Computed values

* Gd2Ru3Fe3Si4 (space group P2/m): GGA-PBEsol (remark: doubtful) E_form -0.64 eV per atom